Calculated properties

According to PBEsol, 3C-aluminium nitride ([111] axis strained by +1.5%, remaining dimensions unchanged) has a strain energy of 3.123 meV/atom and an applied uniaxial stress (σ > 0 for tension) of 6.482 GPa.